1. tetragonal scheelite bismuth orthovanadate: TM calculated band gap 2.15 eV
2. lanthanum pyrosilicate (C2/m, No. 12): HISS calculated band gap 7.06 eV